DFT results

F-bearing amorphous Al2O3, rearranged, one impact of a neutral 25 eV Ar atom, incident along the normal, aimed at a point 0.1 Å from the highest Al atom, on a line that passes 0.84 Å from F 1.3 Å above the top and 0.10 Å from Al at the top, slab at 0 K
functional: r2SCAN molecular dynamics
remark: one trajectory, not a mean; a learned potential made the glass
highest single-atom fluorine recoil energy in the target: 12.47 eV